DFT results

| Compound | Space group | Case | Method | Remark | Formation energy [eV] |
|---|---|---|---|---|---|
| In₃AlP₃Sb | Cm, monoclinic | neutral H interstitial (Hᵢ), 32-atom cell, from the pure elements | GGA-PBEsol | doubtful | 1.2 |
| URuB₄ | Cmmm, orthorhombic | neutral U vacancy (V(U)), 24-atom cell, from the pure elements | GGA-PBEsol | - | 4.3 |
| Ga3Al2N2P3 | I-4m2 | neutral N-on-P antisite (next to 4 Al), 50-atom cell, from the pure elements | HSE | - | -1.0 |
| Ti₅Co₄Pd | P4/mmm, tetragonal | neutral Co vacancy (V(Co)) (site 1 of 2), 40-atom cell, from the pure elements | GGA-PBEsol | - | 1.3 |
| Mg2CdZn2Se5 | I-4m2 | neutral Cd-on-Zn antisite, 30-atom cell, from the pure elements | HSE | doubtful: it includes the strain energy of another functional's geometry | 0.2 |
| Hf₅In₃ | Cmmm, orthorhombic | neutral Hf vacancy (V(Hf)) (site 3 of 3), 32-atom cell, Hf-rich | r2SCAN+D3(BJ) | - | 1.9 |
| SnGeSSe3 | P3m1 | neutral Se vacancy (site 1 of 6), 36-atom cell, from the pure elements | SevenNet-l3i5+D3(BJ) (machine-learned potential) | - | 1.1 |
| InGaAl₂N₄ | I4̄2m, tetragonal | neutral In vacancy (V(In)), 40-atom cell, from the pure elements | SCAN | doubtful: it includes the strain energy of another functional's geometry | 5.6 |
| Ni6In2N | P4/mmm | neutral N interstitial, 36-atom cell, from the pure elements | HSE | doubtful: it includes the strain energy of another functional's geometry | 2.4 |
| Ga2Al2N3P | R3m | neutral P-on-Ga antisite (next to 1 N), 32-atom cell, from the pure elements | r²SCAN | doubtful | 0.6 |
| HgZn₂SSe₂ | Pm, monoclinic | neutral Zn vacancy (V(Zn)) (site 1 of 4), 24-atom cell, from the pure elements | GGA-PBEsol | - | 3.0 |
| TaNb₂N₃ | Imm2, orthorhombic | neutral Ta vacancy (V(Ta)), 24-atom cell, from the pure elements | TPSS | doubtful: it includes the strain energy of another functional's geometry | 4.1 |
| Ca2Cu4ZnGe3 | P-4m2 | neutral Ge-on-Ca antisite, 30-atom cell, from the pure elements | HSE | doubtful: it includes the strain energy of another functional's geometry | 3.1 |
| VMo₃N₄ | P6̄m2, hexagonal | neutral H interstitial (Hᵢ), 32-atom cell, from the pure elements | r²SCAN | - | 1.2 |
| MnWN₂ | P6₃/mmc, hexagonal | neutral W vacancy (V(W)), 32-atom cell, from the pure elements | MACE-MPA-0 (machine-learned potential) | - | 1.0 |
| Mg₂Y₃CrS₈ | R3̄m, rhombohedral | neutral Mg vacancy (V(Mg)), 28-atom cell, from the pure elements | GGA-PBEsol | - | 4.5 |
| AgAsS | Pnma | neutral As-on-S antisite, 48-atom cell, from the pure elements | LDA | doubtful: it includes the strain energy of another functional's geometry | 1.0 |
| Zr7Te | Fm-3m | neutral H interstitial, 32-atom cell, Zr-rich | r2SCAN+SOC | doubtful: it includes the strain energy of another functional's geometry | -0.5 |
| Au₂Zn₃Sn₂ | P6₃/mmc, hexagonal | neutral Au antisite on the Zn site (Au(Zn)) (11-fold site), 42-atom cell, from the pure elements | HSE | doubtful: it includes the strain energy of another functional's geometry | -0.4 |
| Pt₄InP | P4/mmm, tetragonal | neutral In vacancy (V(In)), 24-atom cell, from the pure elements | r²SCAN | - | 3.7 |
| CdSn3Se4 | R-3m | neutral Sn-on-Se antisite (next to 6 Sn), 32-atom cell, from the pure elements | PET-MAD-S 1.6 (machine-learned potential) | - | 2.1 |
| Zr₈Ge₂C₃N₃ | P3̄m1, trigonal | neutral C vacancy (V(C)) (site 2 of 2), 48-atom cell, from the pure elements | PET-MAD-S 1.6 (machine-learned potential) | - | 2.3 |
| TaVN | P3m1, trigonal | neutral vanadium vacancy (Vac(V)), 27-atom cell, from the pure elements | r²SCAN | - | 2.7 |
| Fe₄RhPt | F4̄3m, cubic | neutral Rh vacancy (V(Rh)), 24-atom cell, from the pure elements | SevenNet-l3i5 (machine-learned potential) | - | 1.6 |